AlS [P63/mmc] was studied in PET-OMAD-S+D3(BJ) (machine-learned potential), where its lowest ω$_{opt}$(Γ) (< 0 if imaginary) equals 40.02 cm^-1.
NaMg2AlS4 [I-42m] (-2.4% biaxial strain in the (100) plane) was studied in r2SCAN, where its lowest ω$_{opt}$(Γ) (< 0 if imaginary) equals 113.6 cm^-1, its mean high-frequency relative permittivity equals 3.772 and its n$_{∞}$ (orientational average) equals 1.942.
orthorhombic ordered KVBr$_{2.5}$Cl$_{0.5}$ [Amm2, #38] (on the lattice of Rb2V2Br5Cl) was studied in PET-OMat-S (machine-learned potential), where its lowest ω$_{opt}$(Γ) (< 0 if imaginary) equals -34.20 cm^-1.
tetragonal SiBr$_{4}$ [I$\bar{4}$2m, #121] (at 2 GPa) was studied in rVV10, where its lowest ω$_{opt}$(Γ) (< 0 if imaginary) equals 62.42 cm^-1.
Within r2SCAN, cubic Sc$_{4}$O [Pm$\bar{3}$m, #221] is found to have a lowest ω$_{opt}$(Γ) (< 0 if imaginary) of 213.9 cm^-1.
Within PBEsol+D3(BJ), NaCuS [F-43m] is found to have a lowest ω$_{opt}$(Γ) (< 0 if imaginary) of 118.7 cm^-1.
Within PET-OMat-S (machine-learned potential), tetragonal ordered Ba$_{0.5}$Ca$_{1.5}$Zn [P4mm, #99] (on the lattice of BaSr3Zn2) is found to have a lowest ω$_{opt}$(Γ) (< 0 if imaginary) of 31.60 cm^-1.
Within rVV10, rhombohedral Pb$_{2}$SBr$_{2}$ [R$\bar{3}$m, #166] is found to have a lowest ω$_{opt}$(Γ) (< 0 if imaginary) of 38.99 cm^-1.